Relaxed structures from a DFT study of randomly placed Pd atoms on Al sites in Al3Sc (Pm-3m); 12.0 per 100 lattice sites, or 16% of the Al sites

They can include metastable forms, forms that only their symmetry keeps from distorting, and reference structures, such as a clean host or a free molecule. Many lattices were held, and may come from another functional. Learned potentials proposed many of the starting structures, and made any amorphous part.

A periodic cell (131 Al, 25 Pd and 52 Sc atoms), relaxed in PBEsol with the lattice free:
208
Lattice="0.001 8.0985 -12.1886 -0.0046 12.1514 8.1281 16.2267 -0.0036 -0.0037" pbc="T T T"
Sc 4.103 8.082 -12.143
Sc 12.141 8.13 -12.149
Sc 16.208 8.118 -12.142
Al 6.106 8.063 -10.163
Al 8.124 10.11 -10.176
Al 2.025 8.044 -10.12
Al 10.141 8.024 -10.127
Al 14.191 8.065 -10.141
Al 4.054 10.122 -10.147
Al 12.22 10.128 -10.087
Al 16.164 10.113 -10.091
Pd 10.149 6.036 -8.202
Pd 2.033 6.075 -8.199
Sc 4.093 8.082 -8.162
Sc 8.068 8.128 -8.158
Sc 12.169 8.069 -8.15
Sc 8.122 12.106 -8.169
Sc 4.038 12.218 -8.178
Al 6.101 6.045 -8.118
Al 14.207 6.076 -8.074
Sc 0.022 8.086 -8.106
Al 2.085 10.132 -8.098
Al 10.148 10.083 -8.068
Pd 14.188 10.102 -8.121
Sc 0.06 12.188 -8.112
Sc 12.11 12.211 -8.107
Al 6.115 14.164 -8.101
Al 6.032 10.155 -8.032
Al 10.089 14.281 -8.025
Al 3.825 6.011 -6.181
Al 8.325 6.14 -6.182
Al 14.19 12.062 -6.17
Pd 8.084 14.146 -6.189
Pd 10.147 16.204 -6.188
Al 14.227 4.059 -6.078
Al 0.249 6.029 -6.124
Al 12.002 6.144 -6.128
Al 6.056 8.117 -6.102
Pd 10.155 8.159 -6.079
Al 14.201 8.162 -6.127
Al 2.081 8.252 -6.085
Pd 4.107 10.122 -6.118
Al 8.168 10.095 -6.097
Al 12.17 10.093 -6.137
Al 16.212 10.113 -6.114
Al 2.08 12.011 -6.06
Al 6.088 12.232 -6.085
Al 10.095 12.312 -6.062
Al 12.102 14.245 -6.086
Al 16.199 14.172 -6.08
Al 2.031 16.19 -6.082
Al 4.065 14.162 -6.043
Al 6.132 16.03 -6.03
Al 14.159 16.506 -6.025
Al 10.149 10.108 -4.152
Al 10.183 18.199 -4.223
Sc 4.076 4.018 -4.069
Sc 8.073 4.113 -4.091
Sc 12.21 4.1 -4.076
Al 6.02 6.092 -4.054
Al 10.14 6.141 -4.089
Al 14.224 6.091 -4.088
Sc 0.021 8.068 -4.086
Sc 4.044 8.121 -4.093
Al 6.055 10.163 -4.086
Sc 4.044 12.136 -4.062
Sc 12.225 12.129 -4.103
Sc 16.198 12.141 -4.124
Sc 8.091 12.18 -4.097
Pd 6.036 14.174 -4.072
Sc 8.222 16.113 -4.109
Sc 0.036 16.216 -4.085
Sc 3.997 16.235 -4.055
Sc 12.108 16.166 -4.073
Al 6.115 18.175 -4.09
Al 2.014 18.295 -4.114
Sc 16.223 4.058 -4.002
Al 2.086 6.049 -4.02
Sc 8.06 8.106 -4.036
Sc 12.224 8.12 -4.022
Pd 2.027 10.137 -4.044
Al 14.256 10.122 -3.985
Pd 10.142 14.132 -4.05
Al 1.991 14.153 -3.956
Al 14.203 14.185 -3.944
Pd 14.173 18.197 -3.937
Al 8.187 2.018 -2.105
Al 12.129 2.011 -2.075
Al 10.147 4.004 -2.105
Pd 4.101 6.087 -2.064
Al 2.026 8.141 -2.066
Al 4.032 10.17 -2.058
Al 1.918 12.06 -2.052
Al 10.197 12.323 -2.092
Al 4.187 14.103 -2.078
Al 8.004 14.102 -2.067
Al 6.108 16.123 -2.109
Al 14.198 16.179 -2.069
Al 0.063 1.968 -2.019
Al 3.968 1.967 -2.034
Al 14.195 4.049 -2.015
Al 6.042 4.091 -2.039
Al 2.089 4.209 -1.956
Al 0.047 6.078 -1.973
Al 8.117 6.083 -2.043
Al 12.181 6.079 -2.032
Al 6.02 8.067 -2.045
Al 10.129 8.13 -2.046
Al 14.255 8.151 -2.013
Pd 16.181 10.129 -1.989
Al 8.066 10.198 -2.044
Al 12.162 10.16 -2.03
Pd 6.078 12.079 -2.026
Al 14.261 12.165 -2.02
Pd 0.024 14.166 -2.017
Pd 12.198 14.217 -1.994
Al 10.177 16.109 -2.002
Al 1.987 16.205 -1.993
Al 4 18.193 -1.999
Al 8.211 18.16 -2.008
Al 12.151 18.196 -2.039
Al 16.212 18.215 -2.034
Al 6.007 6.085 -0.057
Al 6.053 10.185 -0.095
Al 6.083 14.08 -0.051
Al 1.978 14.197 -0.055
Al 14.215 14.168 -0.129
Sc 4.103 16.137 -0.057
Al 2.03 1.977 -0.036
Al 6.102 2.016 -0.037
Al 10.138 2.02 0.011
Al 14.174 1.989 -0.028
Sc 4.076 4.001 0.023
Sc 12.174 4.045 0.015
Sc 16.174 3.986 0.01
Sc 8.115 4.053 -0.015
Pd 1.979 6.048 0.004
Al 10.142 6.078 -0.01
Sc 0.037 8.104 -0.004
Sc 4.012 8.127 -0.045
Sc 8.099 8.117 -0.015
Sc 12.15 8.09 -0.041
Al 1.974 10.11 0.005
Al 10.168 10.149 0.041
Sc 3.975 12.144 0.022
Sc 8.177 12.161 0.042
Sc 12.183 12.157 0.007
Al 10.193 14.174 -0.03
Sc 8.089 16.118 0.008
Sc 16.195 16.21 -0.001
Al 14.215 6.102 0.079
Al 14.184 10.075 0.092
Sc 16.202 12.129 0.086
Sc 12.206 16.204 0.053
Al 2.008 4.08 1.973
Al 6.074 4.076 2.027
Al 10.154 4.07 2.042
Al 0.082 6.13 2.01
Al 8.121 6.086 2.02
Al 12.209 6.127 2.045
Al 3.863 6.154 1.956
Pd 14.247 8.024 1.994
Al 6.027 8.074 1.995
Al 10.176 8.166 2.04
Al 3.964 10.073 2.024
Al 8.085 10.131 2.008
Pd 12.092 10.126 2.027
Al 1.999 12.132 2.041
Al 6.064 12.144 2.006
Al 0.075 14.236 2.043
Al 3.972 14.205 2.001
Pd 2.031 16.146 2.049
Al 6.074 16.204 2.012
Al 10.145 16.165 2.05
Al 14.201 3.986 2.113
Pd 1.98 8.161 2.088
Al 16.158 10.039 2.1
Al 14.153 12.014 2.072
Al 10.176 12.119 2.098
Al 8.196 14.158 2.101
Al 12.127 14.166 2.09
Al 2.027 6.131 4.035
Al 14.205 6.091 4.01
Sc 8.043 8.137 3.994
Sc 12.274 8.197 4.032
Sc 0.006 12.193 4.037
Sc 4.062 12.151 4.016
Sc 4.089 8.088 4.118
Sc 16.196 8.085 4.143
Al 2.006 10.12 4.055
Al 6.048 10.112 4.073
Pd 14.282 10.149 4.086
Sc 8.067 12.086 4.061
Sc 12.209 12.09 4.077
Al 2.028 14.197 4.067
Al 6.084 14.176 4.06
Pd 10.169 14.152 4.079
Al 14.202 14.158 4.089
Al 10.163 10.078 4.165
Al 10.161 12.164 6.04
Al 8.14 10.062 6.083
Al 0.06 10.196 6.099
Al 3.979 10.176 6.094
Pd 12.12 10.164 6.11
Al 6.078 12.148 6.086
Pd 2.025 12.16 6.097
Al 14.151 11.883 6.151
Sc 8.125 12.13 8.107

A periodic cell (131 Al, 25 Pd and 52 Sc atoms), relaxed in PBEsol with the lattice free:
208
Lattice="-12.1745 -8.1241 -4.0607 -8.1084 4.06 12.1629 -4.0526 12.1689 -8.1038" pbc="T T T"
Pd -14.169 4.023 -10.151
Al -12.096 6.054 -10.197
Al -14.232 6.068 -8.418
Sc -16.26 4.058 -8.07
Sc -12.119 4.11 -8.087
Al -10.118 6.101 -8.107
Sc -12.141 8.045 -8.135
Sc -8.116 8.125 -8.11
Al -6.077 10.153 -8.06
Al -14.131 -2.064 -8.011
Pd -14.195 1.98 -8.018
Al -10.22 -0.067 -6.051
Al -14.153 -0.017 -6.096
Al -16.201 1.955 -6.119
Al -12.221 2.018 -6.125
Al -8.139 2.016 -6.082
Al -14.19 4.014 -6.131
Al -10.132 4.046 -6.072
Al -18.279 4.072 -6.095
Al -16.164 6.092 -6.095
Al -8.092 6.105 -6.091
Al -6.082 8.147 -6.083
Al -6.037 12.296 -6.143
Pd -12.194 -2.08 -6.022
Al -12.175 6.106 -6.035
Al -14.122 8.167 -6.044
Al -10.197 8.233 -6.045
Al -8.235 10.22 -6.03
Al -3.894 10.207 -5.994
Al -14.136 -2.046 -4.063
Sc -8.133 -0.05 -4.083
Al -18.257 1.969 -4.144
Sc -12.122 4.018 -4.07
Sc -16.261 4.055 -4.123
Sc -8.109 4.106 -4.082
Al -18.254 6.079 -4.063
Sc -8.125 8.091 -4.104
Sc -4.043 8.072 -4.083
Al -14.158 10.141 -4.063
Pd -10.055 10.154 -4.073
Sc -8.059 12.233 -4.052
Al -10.249 -2.072 -4.03
Sc -16.183 -0.007 -4.007
Sc -12.168 0.061 -3.983
Al -10.077 2.023 -3.995
Al -6.088 2.026 -4.046
Al -14.191 2.083 -3.992
Sc -4.05 4.093 -3.997
Al -6.083 6.112 -3.992
Sc -16.217 8.11 -4.037
Al -6.087 10.104 -4.002
Sc -12.247 -4.181 -3.92
Al -14.123 6.036 -3.873
Al -10.179 6.104 -3.855
Sc -12.076 8.2 -3.946
Al -16.185 2.076 -2.054
Al -8.202 10.07 -2.078
Al -10.184 12.004 -2.088
Pd -12.223 -6.13 -1.999
Pd -14.239 -3.976 -1.98
Pd -10.141 -3.966 -2.02
Al -16.157 -2.066 -2.032
Al -12.17 -2.06 -1.998
Al -8.195 -2.059 -2.024
Al -14.185 -0.006 -2.016
Al -6.136 0.067 -2.03
Al -10.111 0.173 -1.959
Pd -8.05 2.025 -2.042
Al -3.979 2.042 -2.004
Al -12.183 2.079 -1.962
Al -10.098 3.939 -1.971
Al -18.268 4.044 -2.047
Pd -14.237 4.015 -2.019
Al -6.117 3.971 -2.039
Al -1.975 4.052 -1.999
Al -20.292 6.05 -2.021
Al -16.202 6.024 -2.031
Pd -12.174 6.081 -2.036
Al -8.083 6.154 -2.021
Al -4.102 6.158 -2.006
Pd -10.047 8.088 -1.966
Pd -6.095 8.136 -2.03
Al -18.233 8.155 -1.977
Al -14.158 8.15 -2.027
Al -16.262 10.147 -1.981
Pd -12.229 10.167 -1.983
Al -14.155 -6.01 -0.135
Sc -16.223 0.03 -0.054
Pd -2.077 2.009 -0.079
Al -14.217 6.032 -0.103
Al -10.117 6.095 -0.119
Al -10.239 10.095 -0.055
Al -10.132 14.237 -0.067
Sc -16.275 -4.092 -0.011
Sc -12.146 -4.041 0.034
Al -14.247 -2.066 0.009
Al -10.112 -2.056 0.002
Sc -12.21 -0.039 0.008
Sc -8.114 0.007 0.001
Sc -4.07 -0.041 -0.035
Al -18.277 2.003 -0.005
Pd -10.161 2.049 0.048
Al -6.09 2.014 0.026
Al -14.204 2.078 -0.029
Sc -20.296 4.044 0.015
Sc -16.276 4.018 0.005
Sc -12.178 4.102 0.015
Sc -8.083 4.065 -0.022
Sc -4.081 4.108 -0.043
Al -22.306 6.099 0.029
Al -6.102 6.14 -0.034
Sc -12.167 8.032 -0.028
Sc -20.27 8.068 -0.02
Sc -16.173 8.09 -0.038
Sc -8.114 8.143 0.037
Pd -18.236 10.136 0.012
Al -14.102 10.136 0.01
Sc -8.139 12.147 -0.022
Sc -12.152 12.254 -0.017
Al -6.154 -1.996 0.09
Al -18.216 6.079 0.06
Al -3.982 2.071 1.941
Al -14.25 -4.024 2.023
Pd -8.19 -2.052 1.987
Pd -16.165 -2.024 2.018
Al -12.164 -2.027 2.04
Al -18.199 -0.072 2.025
Al -14.265 -0.07 2.029
Al -10.131 -0.004 1.986
Pd -6.053 0.094 1.966
Al -20.298 1.993 2.036
Al -16.247 2.016 2.042
Al -12.096 2.022 1.973
Al -8.138 2.023 1.975
Al -18.225 4.099 2.04
Al -14.277 4.132 2.02
Al -10.106 4.09 1.97
Al -6.091 4.151 1.994
Pd -16.24 6.092 2.033
Al -12.155 6.073 2.019
Pd -8.111 6.084 1.986
Al -6.116 8.024 2.047
Al -18.204 8.1 1.979
Al -14.215 8.087 2.003
Al -10.135 8.061 2.027
Al -16.27 10.14 1.952
Pd -12.16 10.118 1.998
Al -8.114 10.13 2.026
Al -18.241 12.121 1.961
Al -14.126 12.098 2.024
Al -10.195 12.086 2.019
Al -12.162 14.202 2.044
Al -22.295 4.052 2.074
Al -20.443 6.146 2.102
Al -18.184 -2.117 3.865
Al -14.251 -2.029 4.004
Sc -20.289 -0.116 3.987
Sc -8.061 -0.043 3.974
Al -6.079 2.015 3.982
Sc -20.245 4.046 4.026
Sc -12.189 4.038 3.987
Sc -8.087 4.058 3.972
Al -18.209 6.094 3.979
Al -14.236 6.075 4.027
Sc -12.173 8.08 4.024
Al -14.141 10.141 3.976
Al -10.19 10.126 3.994
Sc -12.151 16.211 4.042
Sc -16.201 -4.092 4.107
Sc -16.251 0.021 4.123
Sc -12.17 -0.001 4.05
Al -18.33 1.979 4.131
Al -14.199 2.018 4.053
Al -10.11 2.054 4.094
Sc -16.251 3.998 4.111
Al -10.163 6.018 4.15
Sc -8.123 8.099 4.096
Sc -16.213 8.157 4.078
Sc -12.151 12.216 4.113
Al -6.043 6.056 4.152
Al -10.075 -0.082 6.049
Al -8.058 2.108 6.039
Pd -10.096 3.999 6.035
Al -18.244 -4.025 6.094
Al -20.334 -2.037 6.11
Al -16.21 -2.032 6.145
Al -14.189 -0.069 6.137
Al -18.36 0.005 6.12
Al -16.227 2.014 6.103
Al -12.113 2.082 6.064
Al -4.132 2.061 6.074
Pd -6.109 4.004 6.054
Al -14.148 4.134 6.077
Al -8.108 5.954 6.061
Pd -12.231 6.087 6.063
Al -14.141 8.022 6.088
Al -10.193 8.06 6.08
Al -12.166 10.123 6.078
Al -10.213 6.002 7.905
Al -10.116 2.092 8.005
Sc -16.261 0.025 8.087
Sc -12.086 0.046 8.087
Al -14.202 2.025 8.102
Sc -12.198 4.031 8.159
Sc -8.101 4.065 8.175
Al -18.288 -2.051 8.389
Al -12.152 2.015 10.136
Al -10.141 4.123 10.156

A periodic cell (131 Al, 25 Pd and 52 Sc atoms), relaxed in PBEsol with the lattice free:
208
Lattice="-4.0548 12.1727 0.0015 0.0094 0.0011 -16.2267 -16.2125 -4.0552 0.0096" pbc="T T T"
Sc -12.202 -0.047 -16.208
Sc -8.117 0.04 -16.186
Sc -3.98 0.057 -16.214
Al -6.062 2.022 -16.195
Pd -10.13 6.101 -16.212
Pd -6.059 6.078 -16.217
Sc -20.247 8.11 -16.203
Sc -4.037 8.117 -16.215
Pd -10.138 10.141 -16.209
Al -14.215 -2.04 -16.134
Al -14.15 2.016 -16.146
Al -1.939 2.091 -16.058
Al -14.253 6.151 -16.028
Al -16.389 1.972 -14.259
Al -3.883 6.023 -14.268
Al -8.149 6.07 -14.285
Al -10.129 8.138 -14.287
Al -12.08 -2.096 -14.19
Pd -16.13 -2.049 -14.19
Al -6.061 -0.075 -14.227
Al -14.197 -0.006 -14.184
Al -1.964 0.01 -14.181
Al -10.184 0.058 -14.195
Pd -12.129 2.033 -14.206
Al -8.088 2.032 -14.184
Al -4.02 2.106 -14.196
Al -14.16 4.018 -14.212
Al -18.171 4.097 -14.248
Al -10.191 4.057 -14.247
Pd -2.039 4.065 -14.189
Al -6.058 4.174 -14.241
Pd -16.273 6.078 -14.198
Al -12.103 6.125 -14.248
Al -6.065 8.011 -14.245
Al -18.215 8.078 -14.181
Pd -14.158 8.18 -14.212
Al -12.16 10.118 -14.233
Al -4.058 10.134 -14.194
Al -8.13 10.151 -14.229
Al -1.932 2.093 -12.355
Al -14.244 6.153 -12.388
Al -14.241 -2.051 -12.251
Al -14.112 2.028 -12.269
Sc -4.04 8.107 -12.262
Al -10.114 -2.071 -12.221
Sc -8.084 -0.033 -12.163
Sc -4.015 0.055 -12.22
Al -10.195 2.041 -12.235
Al -6.063 2.02 -12.164
Sc -16.164 4.002 -12.206
Sc -8.104 4.069 -12.189
Al -18.201 6.02 -12.157
Al -2.031 6.091 -12.159
Sc -12.143 8.125 -12.186
Sc -8.093 8.092 -12.22
Sc -12.164 -0.064 -12.134
Sc -16.179 0.056 -12.112
Sc -12.169 4.137 -12.148
Sc -4.078 4.071 -12.125
Al -10.12 6.123 -12.126
Al -6.072 6.117 -12.095
Sc -16.248 8.134 -12.114
Sc -4.057 12.096 -12.113
Al -10.055 10.092 -12.038
Al -6.119 10.092 -12.015
Al -12.153 2.045 -10.151
Pd -18.26 4.066 -10.15
Al -16.262 6.006 -10.155
Al -8.1 6.144 -10.152
Al -4.042 6.188 -10.151
Pd -10.128 8.048 -10.16
Pd -6.043 8.053 -10.154
Pd -8.096 10.217 -10.197
Al -16.308 -2.047 -10.103
Al -12.171 -2.042 -10.105
Al -6.021 -0.082 -10.104
Al -2.03 -0.098 -10.061
Al -14.183 -0.017 -10.114
Al -10.107 -0.02 -10.144
Al -8.094 2.023 -10.138
Al -3.965 2.017 -10.103
Al -16.274 2.097 -10.125
Al -6.083 4.046 -10.128
Al -2.038 4.006 -10.129
Al -14.183 4.074 -10.138
Al -10.121 4.054 -10.146
Al -12.104 6.142 -10.131
Al -18.252 8.112 -10.132
Al -14.177 8.106 -10.139
Al -4.133 10.016 -10.08
Al -11.981 10.075 -10.048
Pd -2.006 1.996 -8.169
Al -18.239 6.003 -8.164
Al -6.105 6.129 -8.184
Al -2.037 6.129 -8.167
Al -10.096 6.159 -8.156
Sc -8.076 8.269 -8.224
Sc -4.061 -0.057 -8.12
Sc -16.232 0.039 -8.142
Sc -12.114 0.04 -8.15
Sc -8.117 0.047 -8.092
Al -10.127 2.047 -8.093
Al -6.024 2.038 -8.075
Sc -12.156 4.083 -8.093
Sc -8.093 4.052 -8.095
Sc -4.072 4.112 -8.131
Al -14.188 6.082 -8.098
Sc -20.173 8.118 -8.094
Sc -16.218 8.054 -8.142
Sc -12.205 8.088 -8.052
Al -10.164 -2.044 -8.039
Al -14.185 2.008 -8.033
Sc -16.174 4.048 -8.035
Sc -4.073 8.085 -8.029
Pd -10.136 10.176 -8.025
Pd -6.043 10.193 -8.028
Al -14.095 -1.952 -7.894
Al -2.053 0.088 -6.157
Al -16.249 -1.972 -6.147
Pd -12.083 -2.047 -6.061
Al -10.164 -0.053 -6.072
Pd -14.215 0.072 -6.075
Al -12.205 1.998 -6.076
Pd -4.069 2.006 -6.102
Al -2.087 3.967 -6.129
Al -10.125 4.09 -6.078
Al -8.026 6.126 -6.063
Al -18.183 8.122 -6.078
Al -10.092 8.181 -6.121
Al -12.065 10.166 -6.122
Al -8.067 10.171 -6.074
Al -4.128 10.161 -6.097
Al -6.016 0.093 -6.038
Al -16.251 1.972 -6.029
Al -8.051 2.035 -6.015
Al -18.248 4.003 -6.028
Al -6.047 3.985 -6.002
Al -14.178 4.125 -5.998
Al -16.172 6.091 -6.011
Al -12.217 6.114 -5.997
Al -4.08 6.055 -6.022
Al -14.23 8.143 -6.008
Al -6.108 8.131 -6.05
Al -14.149 -1.965 -4.24
Sc -16.21 -3.991 -4.116
Sc -12.174 0.021 -4.059
Sc -8.093 -0.045 -4.073
Al -14.211 1.994 -4.099
Al -2.069 2.013 -4.111
Pd -14.193 6.114 -4.067
Al -10.133 6.127 -4.057
Pd -6.08 6.067 -4.094
Pd -2.052 6.059 -4.09
Sc -4.076 8.114 -4.074
Al -10.163 -1.999 -4.036
Sc -16.25 -0.052 -4.032
Sc -4.022 -0.032 -4.003
Al -10.119 1.973 -3.992
Pd -6.116 2.038 -3.994
Sc -12.099 4.017 -4.031
Sc -4.045 4.026 -4.038
Sc -16.235 4.055 -4.041
Sc -8.17 4.081 -4.033
Al -18.301 6.084 -3.981
Sc -16.265 8.123 -3.992
Sc -12.103 8.198 -4.04
Sc -8.124 8.163 -4.002
Al -10.109 10.171 -4.036
Al -6.033 10.153 -3.946
Al -16.312 2.029 -2.05
Al -8.083 1.996 -2.06
Al -4.109 2.027 -2.055
Al -14.188 4.127 -2.093
Al -6.096 4.134 -2.066
Al -12.19 6.109 -2.056
Al -14.187 8.047 -2.083
Al -16.235 -2.031 -2.021
Al -12.112 -1.982 -2.04
Al -8.113 -1.973 -1.977
Al -14.194 -0.004 -2.037
Pd -10.132 0.013 -2.023
Al -6.08 -0.005 -1.989
Al -1.969 -0.034 -2.025
Al -12.117 1.984 -2.013
Al -18.288 3.985 -2.023
Al -2.046 4.147 -2.019
Al -10.127 4.154 -1.963
Al -16.16 6.08 -2.05
Al -8.056 6.091 -1.971
Al -4.066 6.08 -2.033
Al -6.048 8.021 -2.03
Al -18.308 8.056 -2.026
Pd -4.039 10.107 -2.011
Al -8.184 10.154 -1.951
Al -10.125 8.096 -1.941
Pd -2.041 6.126 -0.061
Sc -16.24 8.146 -0.064
Al -6.04 10.142 -0.069
Al -10.141 -2.008 -0.007
Sc -16.184 0.011 -0.026
Al -10.201 1.995 0.003
Sc -16.164 4.05 -0.044
Sc -8.109 3.989 -0.008
Sc -4.058 4.025 -0.042
Sc -12.221 4.087 -0.045
Al -18.22 6.079 -0.008
Sc -12.21 8.116 -0.039
Sc -8.068 8.134 0
